First-principles data

amorphous phase of In-Ga-Zn-O with 3:2:1 cation stoichiometry, O atom (neighbours Ga at 1.95 Å (which has 4 O), Zn at 2.09 Å (5 O), In at 2.20 Å (5 O), In at 2.23 Å (6 O); 2.53 Å from the defect) at an O vacancy holding one H (charge +1; as H on metal; the missing O was bonded to 1 In, 1 Ga and 1 Zn; nearest metals Ga at 1.8 Å, In at 2.1 Å, Zn at 2.3 Å, Ga at 3.1 Å and In at 3.7 Å) by r²SCAN ΔSCF (remark: not checked against measurements; a learned potential made the glass; without the cell's charged background, about 0.2 eV higher per unit of positive charge) → XPS chemical shift ΔEb of the O 1s level relative to its mean in the defect-free film 0.25 eV
amorphous phase of In-Ga-Zn-O with 5:1:6 cation stoichiometry, O atom (of a hydroxyl; neighbours Zn at 2.01 Å (which has 4 O), Zn at 2.08 Å (4 O), Zn at 2.14 Å (5 O); H at 0.974 Å; 0.97 Å from the defect) at interstitial H (charge +1; as a hydroxyl; nearest metals Zn at 2.5 Å, Zn at 2.5 Å, Zn at 2.5 Å, Zn at 2.6 Å and Zn at 2.8 Å) by HSE06 ΔSCF on r²SCAN geometries (remark: a learned potential made the glass; includes a lasting rearrangement of the glass; without the cell's charged background, about 0.2 eV higher per unit of positive charge) → XPS chemical shift ΔEb of the O 1s level relative to its mean in the defect-free film 1.89 eV